H interstitial near the Al$_2$O$_3$/GaN(0001) interface, GaN side of interface 2, 0.8 Å in, N face (000-1) against Al$_2$O$_3$, bonds to 1 N when q = +1, to 3 Al when q = -1
functional: HSE
remark: one site in one model; one charge is only metastable; the H stays a proton, with its electrons on the stack's own atoms; this method missed its lab check
+1/0 trap level above the GaN valence band edge: 4.55 eV
CTL (+1/0) depth below the GaN CBM: -1.34 eV
trap energy E$_T$ − E$_V$ for the +1/0 transition, with respect to the a-Al$_2$O$_3$ valence band: 6.00 eV
E$_c$ − E(+1/0), amorphous Al$_2$O$_3$: -0.56 eV

Ga dangling bond (backed by three N) with added H near the interface of SiO2 on the polar faces of GaN, depth 0.7 Å in the GaN, Ga-polar (0001) face against SiO$_2$, interface 1
functional: HSE
remark: one site in one model; a metastable level; a lower structure may be missing; the passivant doesn't stay bonded at the defect; the defect moves or rebonds away from this site; this method missed its lab check
+1/0 trap level above the GaN valence band edge: 0.76 eV

N vacancy with added H near the interface of pseudomorphic Al0.25Ga0.75N on GaN(0001), depth 1.6 Å in the GaN, Ga-polar (0001) face against Al$_{0.25}$Ga$_{0.75}$N, interface 1
functional: HISS
remark: one site in one model; a metastable level in HSE06; its depth differs with its charge; the same calculation in HSE06 missed its lab check
+1/0 trap level above the GaN valence band edge: 2.52 eV

an N vacancy near the interface of Si3N4 on the polar faces of GaN, 3.4 Å into the amorphous Si3N4 from interface 1, the Ga face, (0001), of GaN against Si3N4, at a site bonded to 3 Si
functional: HSE
remark: one site in one model; this method missed its lab check
+1/0 trap level above the GaN valence band edge: 2.74 eV
CTL (+1/0) depth below the GaN CBM: 0.47 eV
trap energy E$_T$ − E$_V$ for the +1/0 transition, with respect to the a-Si$_3$N$_4$ valence band: 2.31 eV
E$_c$ − E(+1/0), amorphous Si$_3$N$_4$: 2.14 eV
0/-1 trap level above the GaN valence band edge: 3.13 eV
CTL (0/-1) depth below the GaN CBM: 0.08 eV